{"formula": "In4Sb3As", "sg": "P-43m", "xc": "PBE", "E_mix (ref. InAs and InSb, both F-43m) [meV/atom]": 14.92}